Q: What does DD-PBE0 on HSE06 geometries give for the point defect Ir_{Al} in wurtzite aluminium nitride (space group P6₃mc, no. 186) (charge 0, spin 1, about C3v symmetry, nucleus: Al with 4 N at 1.89 to 1.90 Å, 5.4 Å from the atom with the most spin, mean of 3 alike)?
A: The ²⁷Al CQ is 1.84 MHz and the integrated spin magnetization in the atom's Voronoi volume is 0.001 electrons.

Task: estimate the DD-PBE0 on HSE06 geometries result for Ca on Al's site next to a vacancy of O in alpha-Al2O3 (space group R-3c) (charge 0, spin 1/2, about C1 symmetry, nucleus: Al with 5 O at 1.83 to 1.96 Å, with the most spin) (remark: the sign means little, as η is near 1).
Answer: ²⁷Al CQ 2.96 MHz